DFT results

| formula | symmetry | theory | DOS at E<sub>F</sub> with SOC [per eV per atom] |
|---|---|---|---|
| Sn<sub>3</sub>AuY<sub>5</sub> | No. 193 | r²SCAN | 0.62 |
| Pd<sub>6</sub>HfGe | No. 65 | r²SCAN | 0.23 |
| ReK<sub>6</sub>P<sub>4</sub> | No. 186 | r²SCAN+rVV10 | 0.44 |
| Bi<sub>8</sub>S<sub>9</sub> | No. 166 | r²SCAN+rVV10 | 0.08 |